We ran r2SCAN on TaN (1 1 0) (I41md) (slab thickness = 9.2 Å) and found that its calculated smallest direct gap is 0.604 eV.
We ran DD-RSH-CAM on a substitutional mercury impurity at the cadmium site (Hg_Cd) (next to 2 S and 2 Se) in ZnCd5S4Se2 (Pmm2) (1 out of 20) and found that its calculated largest Eg near the Fermi energy is 2.305 eV and its calculated gap between the highest occupied and lowest unoccupied levels is 2.305 eV.
When InAu7Ge2 (I4/mmm) is calculated with MACE-MPA-0 (machine-learned potential), the formation enthalpy is 0.0 eV/atom.
We ran PET-OMat-S (machine-learned potential) on a neutral Mo-on-Te antisite in W3MoS6Te2 (P-6m2) (36-atom cell, from the pure elements) (remark: doubtful: it includes the strain energy of another functional's geometry) and found that its defect formation energy is 2.5 eV.
When W2S5O (C2/m) is calculated with HSE06 (remark: doubtful: it relaxed to a cell whose proportions differ from the given one's by over 8%), the formation enthalpy is -0.3 eV/atom.
We ran HSE06 on AuMgCa2 (P4/mmm) and found that its calculated electronic band gap is 0.0 eV.
When a neutral Cu-on-Pd antisite in NbPdCu4 (F-43m) (24-atom cell, from the pure elements) is calculated with HSE06 (remark: doubtful: it includes the strain energy of another functional's geometry), the defect formation energy is 1.4 eV.
We ran r²SCAN+SOC on Al5Pd2Ba (0 1 0) (Immm) (slab thickness = 11.0 Å) and found that its workfunction is 3.5 eV.
We ran r²SCAN+D3(BJ)-ATM+SOC on Sn2RhLa6 (10-10) (P-62m) (slab thickness = 14.7 Å) and found that its workfunction is 2.5 eV.
We ran r2SCAN on the (110) surface of Ti5Pt4Pd (P4/mmm) (7.9 Å film) and found that its electronic density of states near the Fermi level (within about 0.2 eV) is 1.127 states/eV per atom.
We ran r2SCAN on AuPtTi (I4mm) and found that its a-axis length is 3.359 angstrom and its lattice parameter c is 8.584 angstrom.
When the (110) surface of MgAgP (F-43m) (10.7 Å film) is calculated with HSE12s, the ionization potential (IP) is 4.5 eV.
When a substitutional silicon impurity at the germanium site (Si_Ge) in FeRuCrGe (R3m) (1 out of 8) is calculated with PBEsol, the M_tot per cell is 0.000 Bohr magnetons and the maximum site-projected spin moment is 2.062 Bohr magnetons.
We ran HISS on a nanosheet of Sn3S5Se (P31m) (1 ML) and found that its calculated smallest direct gap is 2.915 eV and its hole effective mass (harmonic mean over directions) is 0.448 m_e.
We ran r²SCAN+rVV10 on a neutral vacant molybdenum site (Va_Mo) in Mo2AlTlO8 (P-3m1) (36-atom supercell) and found that its M_tot per cell is 6 Bohr magnetons and its maximum site-projected spin moment is 1.671 Bohr magnetons.
We ran r2SCAN on Sn5Ge3Si4 (P3m1) and found that its formation enthalpy is 0.2 eV/atom.
We ran r²SCAN-L on Cu4Au2Pt3 (C2/m) and found that its electronic density of states near the Fermi level (within about 0.4 eV) is 0.460 states/eV per atom.
When Mg6SSe5 (0 1 0) (C2/m) (slab thickness = 17.2 Å) is calculated with GAM, the CBM depth below vacuum is 3.8 eV.
When IrCaP (1 0 0) (I41md) (slab thickness = 8.3 Å) is calculated with HSE06, the electronic density of states near the Fermi level (within about 0.2 eV) is 0.377 states/eV per atom.
When GaAl3Cu8Nb4 (I4/mmm) is calculated with PBEsol, the volume per atom is 14 A^3/atom.
We ran PBEsol on a substitutional platinum impurity at the gold site (Pt_Au) (site 1 of 2) in Sn2CuAu (P-1) (1 out of 6) and found that its substitution energy is -0.8 eV.
When a sheet of Sb2SeTe2 (P-1) (2 layers) is calculated with HSE06+D3, the energy of cleavage is 0.3 J/m².
We ran r2SCAN on the (100) surface of VW (P4/nmm) (9.2 Å film) and found that its specific surface energy is 3.7 J/m².
We ran r²SCAN+D3(BJ) on a substitutional antimony impurity at the selenium site (Sb_Se) (site 4 of 8) in TiZrHf2Se8 (P1) (1 out of 16) and found that its substitution energy is 2.7 eV.
We ran PBEsol on a neutral In vacancy in In6GaN7 (R-3) (28-atom cell) and found that its electronic density of states near the Fermi level (within about 0.4 eV) is 0.482 states/eV per atom.
We ran PBEsol on a (110) thin film of Ni2PdFe2Mn (roughly 7 Å in thickness, outermost Mn sites occupied by Co) and found that its workfunction is 4.7 eV.
When a sheet of Ti2PSe2 (R-3m) (1 layer) is calculated with r²SCAN+D3(BJ), the workfunction is 5.4 eV.
We ran HISS+SOC on AlYN2 (0 1 0) (Pna21) (slab thickness = 10.5 Å) (remark: doubtful: it includes the strain energy of another functional's geometry) and found that its specific surface energy is 1.6 J/m².
When a substitutional aluminum impurity at the arsenic site (Al_As) (site 2 of 3) in Cu3MgSr2As4 (P-4m2) (1 out of 16) is calculated with r²SCAN+rVV10, the electronic density of states near the Fermi level (within about 0.4 eV) is 0.177 states/eV per atom.
When Ru3V (P63/mmc) is calculated with HISS, the calculated electronic band gap is 0.0 eV.
When a neutral nickel-on-cobalt antisite defect (Ni_Co) in Ni2CoRb2S4 (Fmmm) (36-atom supercell) is calculated with PBEsol, the electronic density of states near the Fermi level (within about 0.4 eV) is 0.298 states/eV per atom, the electron spin polarization in an energy window around EF is -55.07 %, the M_tot per cell is 3 Bohr magnetons and the maximum site-projected spin moment is 0.868 Bohr magnetons.
We ran r²SCAN+SOC on a neutral vacant strontium site (Va_Sr) in Ag6SrAs2 (P4/mmm) (supercell size: 36 atoms, reference: pure elements) (remark: doubtful: it includes the strain energy of another functional's geometry) and found that its defect formation energy is 3.9 eV.